Calculated properties

L21 TaFe<sub>2</sub>Al | GW (G₀W₀@PBEsol) (remark: doubtful: the step to a band edge, which was taken from another method's bands, may not hold here) | calculated VBM–CBM gap: 0.54 eV
MoO<sub>2</sub>Br<sub>2</sub>, ultrathin sheet | HSE06@PBE | calculated VBM–CBM gap: 2.67 eV